Simulation summary

formula; space group; functional; net moment [μB per atom]
Ga1 Se3 Y4; No. 221; r2SCAN+rVV10; 0.00